B2 RuAl (space group Pm-3m) was studied in AM05, where its C33 equals 343 GPa, its C44 equals 139 GPa and its C66 equals 139 GPa. Experiment gives TmTe (Fm-3m) a bulk modulus of 38 GPa (single crystal, 300 K, from (c11+2c12)/3). rock salt thulium monotelluride (space group Fm-3m, #225) (4f electrons treated as valence) was studied in HSEsol, where its bulk modulus equals 41 GPa. CeVO4 (space group I41/amd) was studied in SCAN, where its m_spin(Ce) equals 0.82 Bohr magnetons. Within SCAN, NaCrSi2O6 (space group C2/c) is found to have a shear modulus (isotropic average) of 81.9 GPa, an E_iso of 205 GPa, an orientation-averaged Poisson's ratio of 0.250, a C11 of 237 GPa, a C12 of 97.2 GPa and a C13 of 62.8 GPa.